Calculated properties

| Formula | Symmetry | Case | Functional | Remark | Surface energy per unit area [J m⁻²] |
|---|---|---|---|---|---|
| GaIr3Y2(10-10) | P63/mmc, hexagonal | 14.2 Å film | LDA | doubtful: it includes the strain energy of another functional's geometry | 2.49 |
| InZn2La(001) | Pmma, orthorhombic | 23.0 Å film | HSE | doubtful: it includes the strain energy of another functional's geometry | 0.64 |
| Hf5Zn3 | P4/mmm | (110) surface, 9.0 Å film | r²SCAN | - | 2.02 |
| Ir2PdSi2 | P4/mbm | (100) surface, 14.0 Å film | GGA-PBEsol | - | 2.33 |
| Au2Zn3 | P-3m1 | (11-20) surface, 8.6 Å film | HSE | doubtful: it includes the strain energy of another functional's geometry | 0.85 |
| Sc3Sb2S(11-20) | P-3m1, trigonal | 7.8 Å film | optB88-vdW | doubtful: it includes the strain energy of another functional's geometry | 1.05 |
| Au2SnSb2 | R-3m | (10-11) surface, 10.6 Å film | HSE | doubtful: it includes the strain energy of another functional's geometry | 0.62 |
| Bi2La3Te(100) | Immm, orthorhombic | 9.2 Å film | LDA | doubtful: it includes the strain energy of another functional's geometry | 0.99 |
| MnP-type WP(010) | Pnma, orthorhombic | 8.1 Å film | r²SCAN | - | 2.17 |
| InTi8(001) | I4/mmm, tetragonal | 7.8 Å film | PET-MAD-S 1.6 (machine-learned potential) | - | 1.86 |
| Ag3Te2(001) | P-421m, tetragonal | 10.2 Å film | HSE | doubtful: it includes the strain energy of another functional's geometry | 0.20 |
| IrRhGe4 | I41/amd | (110) surface, 4.2 Å film | rVV10 | doubtful: it includes the strain energy of another functional's geometry | 0.96 |
| MnRhP | Pnma | (001) surface, 7.0 Å film | GGA-PBEsol | - | 1.91 |
| Ti6Sn2O | Fm-3m | (111) surface, 19.1 Å film | SevenNet-l3i5 (machine-learned potential) | - | 1.25 |
| Pt8Ta(001) | I4/mmm, tetragonal | 3.9 Å film | r²SCAN+SOC | doubtful: it includes the strain energy of another functional's geometry | 2.23 |
| Nb2Ni7 | C2/m | (001) surface, 11.7 Å film | SevenNet-l3i5 (machine-learned potential) | - | 1.52 |